r2SCAN+rVV10 gives t-ZrO2 (space group P42/nmc) co-doped with 6.25% Gd and 3.12% Si on cation sites plus 1.56% compensating V_O per O site (fully relaxed, single Zr29Gd2SiO63 SQS) (remark: not checked against measurements) a polycrystalline bulk modulus in the Hill approximation of 201 GPa and a shear modulus (Voigt–Reuss–Hill average) of 66 GPa.